{"compound": "Ga3InSSe3", "space_group": "#156", "system": "neutral indium antisite on the sulfur site (InS), pure-element reservoirs, 32-atom supercell", "method": "PBE+D3(BJ)", "formation energy E_f [eV]": 3.02}
{"compound": "pyrite P2Pt", "system": "neutral platinum vacancy (VPt), Pt-rich limit, 24-atom supercell", "method": "PET-OMat-S (machine-learned potential)", "formation energy E_f [eV]": 5.80}
{"compound": "Ge", "space_group": "I41/amd", "system": "neutral F interstitial, under +1% of biaxial strain in the (001) plane, 32-atom cell, from the pure elements", "method": "SevenNet-0 (machine-learned potential)", "formation energy E_f [eV]": -1.68}
{"compound": "As2Ga3P", "space_group": "#156", "system": "neutral arsenic vacancy (VAs) (site 2 of 2), +0.5% biaxial strain in the (0001) plane (cubic {111}), 24-atom supercell, referenced to the pure elements", "method": "r2SCAN meta-GGA", "remark": "doubtful: it includes the strain energy of another functional's geometry", "formation energy E_f [eV]": 3.66}
{"compound": "Bi3N8V3", "space_group": "#6", "system": "neutral interstitial vanadium, pure-element reservoirs, 28-atom supercell", "method": "SCAN", "remark": "doubtful: it includes the strain energy of another functional's geometry", "formation energy E_f [eV]": -2.41}
{"compound": "AlGaInSb3", "space_group": "#156", "system": "neutral antimony vacancy (VSb) (next to 3 Al and 1 Ga), pure-element reservoirs, 24-atom supercell", "method": "GGA-PBEsol", "formation energy E_f [eV]": 2.98}
{"compound": "ordered Mg0.75Zn0.25S", "space_group": "#65", "system": "neutral sulfur vacancy (VS) (next to 4 Mg and 2 Zn), pure-element reservoirs, 32-atom supercell", "method": "MACE-MPA-0 (machine-learned potential)", "formation energy E_f [eV]": 3.14}
{"compound": "RhRu3", "space_group": "#187", "system": "neutral rhodium vacancy (VRh), Ru-rich limit, 36-atom supercell", "method": "SevenNet-0 (machine-learned potential)", "formation energy E_f [eV]": 1.75}
{"compound": "CrF3", "space_group": "#167", "system": "neutral interstitial chromium (Cr_i), Cr-rich limit, 32-atom supercell", "method": "SCAN", "remark": "doubtful: it includes the strain energy of another functional's geometry", "formation energy E_f [eV]": 3.04}
{"compound": "hexagonal B2Ti", "system": "neutral hydrogen interstitial (H_i), Ti-rich limit, 24-atom supercell", "method": "r2SCAN meta-GGA", "formation energy E_f [eV]": 1.59}
{"compound": "ordered Sn0.5Ge0.5S2", "space_group": "#156", "system": "neutral tin antisite on the germanium site (SnGe), pure-element reservoirs, 24-atom supercell", "method": "r2SCAN+D3(BJ)", "formation energy E_f [eV]": -0.75}
{"compound": "GeSb2Te4", "space_group": "#166", "system": "neutral antimony vacancy (VSb), pure-element reservoirs, 28-atom supercell", "method": "DFT-LDA", "remark": "doubtful: it includes the strain energy of another functional's geometry", "formation energy E_f [eV]": 1.07}
{"compound": "ordered AuCl0.5Br0.5", "space_group": "#109", "system": "neutral chlorine vacancy (VCl), 32-atom supercell at -2.4% equibiaxial strain parallel to (001), pure elements as reservoirs", "method": "PET-OMat-S (machine-learned potential)", "formation energy E_f [eV]": 2.12}
{"compound": "AlCu6Sn", "space_group": "#25", "system": "neutral copper vacancy (VCu) (site 2 of 4), pure-element reservoirs, 32-atom supercell", "method": "PET-OMAD-S (machine-learned potential)", "formation energy E_f [eV]": 0.66}
{"compound": "C2CrMo", "space_group": "#194", "system": "neutral chromium vacancy (VCr), pure-element reservoirs, 32-atom supercell", "method": "SevenNet-0 (machine-learned potential)", "formation energy E_f [eV]": 3.16}
{"compound": "Ni2S2Tl", "space_group": "#139", "system": "neutral boron interstitial (B_i), pure-element reservoirs, 25-atom supercell", "method": "GGA-PBEsol", "formation energy E_f [eV]": 0.82}
{"compound": "GaInSSe", "space_group": "#187", "system": "neutral indium antisite on the gallium site (InGa), pure-element reservoirs, 32-atom supercell", "method": "r2SCAN+D4", "remark": "doubtful: it includes the strain energy of another functional's geometry", "formation energy E_f [eV]": 0.15}
{"compound": "open-framework Si (Si24)", "space_group": "#63", "system": "neutral single vacancy (VSi) (site 1 of 3), pure-element reservoirs, 60-atom supercell", "method": "GGA-PBEsol", "formation energy E_f [eV]": 3.57}
{"compound": "CaF2HfO2", "space_group": "#160", "system": "neutral calcium vacancy (VCa), pure-element reservoirs, 24-atom supercell", "method": "DFT-LDA", "remark": "doubtful", "formation energy E_f [eV]": 11.07}
{"compound": "Pb4Al2TaNbO12", "space_group": "I4/mmm", "system": "neutral O vacancy (next to 1 Al and 1 Nb), 40-atom cell, from the pure elements", "method": "r2SCAN meta-GGA", "remark": "doubtful: it includes the strain energy of another functional's geometry", "formation energy E_f [eV]": 5.61}
{"compound": "BaNb2O6Sr", "space_group": "#65", "system": "neutral hydrogen interstitial (H_i), pure-element reservoirs, 30-atom supercell", "method": "GGA-PBE", "remark": "doubtful: it includes the strain energy of another functional's geometry", "formation energy E_f [eV]": 1.51}
{"compound": "dhcp Al", "space_group": "#194", "system": "neutral nitrogen interstitial (N_i), pure-element reservoirs, 48-atom supercell", "method": "GGA-PBEsol", "remark": "doubtful: it includes the strain energy of another functional's geometry", "formation energy E_f [eV]": -0.90}
{"compound": "AlMo6Pt", "space_group": "#200", "system": "neutral platinum vacancy (VPt), pure-element reservoirs, 32-atom supercell", "method": "GGA-PBEsol", "formation energy E_f [eV]": 4.42}
{"compound": "Pd", "space_group": "Fm-3m", "system": "neutral Pd interstitial, 27-atom cell, from the pure elements", "method": "GFN1-xTB (tight binding)", "formation energy E_f [eV]": 3.53}